Task: estimate the transition-state theory on optB88-vdW//r²SCAN+rVV10 (no better than guessing on published processes) result for the initial uptake of MoCl5 after the inhibitor (dimethylamino)trimethylsilane (100 Pa; a layer with a one-molecule gap in each cell wherever it stays) on Cu with native oxide, represented by Cu2O(100) bearing 5.6 bridging OH/nm², compared to a-SiO2 bearing 4.1 OH/nm² (precursor partial pressure 10 Pa) (remark: r2SCAN+rVV10 missed its lab check on sticking probabilities; first steps on ideal surfaces, not a film's selectivity; one patch of a glass that a learned potential made; the slab has a lower form; this approach missed its lab check on selectivity; uptake on oxidised Cu may be too high).
Answer: decades of uptake selectivity, oxidised Cu over SiO2, at 250 °C 5.6